Computed values

compound  symmetry  system  functional  result
monoclinic GaB₂AlN₃As  #6  -  DFT (PBEsol)  formation energy -0.43 eV/atom
monoclinic ZnPS₃  #12  -  PET-MAD-S 1.6+D3(BJ) (machine-learned potential)  formation energy -0.62 eV/atom
rhombohedral Mg₂KBO₃Cl₂  #155  -  MS-B86bl  formation energy -2.35 eV/atom
orthorhombic Al₄N₃P  #25  -  PET-MAD-S 1.6 (machine-learned potential)  formation energy -1.20 eV/atom
tetragonal In₄ZnPd  #123  -  r2SCAN meta-GGA  ρph(300 K) in the ab plane 8.165 μΩ cm; phonon contribution to the c-axis resistivity at 300 K 8.707 μΩ cm; λe-ph 0.394; electronic mean free path at T = 300 K 14.24 nm
MoWNi8  P4/m  -  DFT-LDA  computed band gap Eg 0.00 eV
Sn2Ge5Si  P3m1  +3% uniaxial strain along [0001], other dimensions held  PET-OMat-S (machine-learned potential)  minimum optical phonon frequency ω_min at the Γ point (imaginary modes negative) 39.94 cm⁻¹
tetragonal CdZnMg₂S₄  #82  -  DFT (PBEsol)  mh* (harmonic average over directions) 0.510 m0; G_Hill 20.78 GPa; E_VRH 56.17 GPa; C11 78.63 GPa; C12 54.68 GPa